Computed values

Compound & Case & Functional & Remark & Activation enthalpy at 298 K (from separated reactants, singlet path) [kJ/mol] \\
\hline
gas-phase oxidative addition Rh(C2H4)(acac) + H2O → RhH(C2H4)(acac)(OH) & acac: acetylacetonate & PBE0-D3(BJ)//ωB97X-D3(BJ) & the same calculation in ωB97M-V missed its lab check on activation energies & 8.1 \\